DFT results

B2GP-PLYP-D3(BJ)//ωB97X-D3(BJ) run on the gas-phase dissociative ionization e⁻ + TaF2(NH2) → TaF(NH2)⁺ + F + 2 e⁻ (remark: not checked against measurements; a ground state's spin is unsure) finished: thermodynamic threshold energy at 0 K = 13.79 eV
PBE0-D3(BJ)//ωB97X-D3(BJ) run on gas-phase dissociative electron attachment e⁻ + ScCl2(OMe) → ScCl2 + OCH3⁻ (remark: not checked against measurements) finished: thermodynamic threshold energy at 0 K = 3.60 eV
CCSD(T)//ωB97X-D3(BJ) run on F⁻ production by DEA to gas-phase RuF5 with RuF4 as the neutral fragment (remark: not checked against measurements; some of this molecule's thresholds have a large triples correction) finished: thermodynamic threshold energy at 0 K = -0.87 eV
B2GP-PLYP-D3(BJ)//ωB97X-D3(BJ) run on electron-impact cracking of ScFCl2 gas to ScCl2⁺ + F + 2e⁻ (remark: not checked against measurements) finished: thermodynamic threshold energy at 0 K = 13.89 eV
B2GP-PLYP-D3(BJ)//ωB97X-D3(BJ) run on gas-phase dissociative ionization e⁻ + Ni(EtCp)(OH) → Ni(OH)⁺ + EtCp + 2 e⁻ (remark: not checked against measurements) finished: thermodynamic threshold energy at 0 K = 11.86 eV
B2GP-PLYP-D3(BJ)//ωB97X-D3(BJ) run on gas-phase dissociative electron attachment e⁻ + MoO(NMe2) → Mo(NMe2)⁻ + O (remark: not checked against measurements; spin-contaminated) finished: thermodynamic threshold energy at 0 K = 6.39 eV
ωB97M-V//ωB97X-D3(BJ) run on I-loss channel forming SiHBr2⁻ in DEA to gaseous SiHBr2I (remark: not checked against measurements) finished: thermodynamic threshold energy at 0 K = 0.40 eV
CCSD(T)//ωB97X-D3(BJ) run on electron-attachment-induced dissociation of gaseous TeCl into Te⁻ and a neutral chlorine atom (remark: not checked against measurements) finished: thermodynamic threshold energy at 0 K = 0.69 eV